crystal; case; theory; remark; areal density of O(film)–Ti(electrode) contacts [per nm²]; minimum distance between O in the film and Ti in the electrode [Å]; average O(film)–Ti(electrode) bond length [Å]; areal density of F(film)–Ti(electrode) contacts [per nm²]; minimum distance between F in the film and Ti in the electrode [Å]; average F(film)–Ti(electrode) bond length [Å]
ferroelectric o-phase (Pca21) Hf₀.₅Zr₀.₅O₂ (001) layer between two grounded Ti-terminated TiN (111) contacts; 8 cation planes thick, ordered alloy, rock-salt TiN strained to fit the film, abrupt single-domain model, polarization counted from cubic fluorite, with 1/2 O removed and 1/2 F added for each outermost cation at its top interface, polarized toward the top interface, at the interface that the polarization points toward; r2SCAN+rVV10; "not checked against measurements; the film reconstructed here"; 11.4; 2.06; 2.15; 3.8; 2.11; 2.19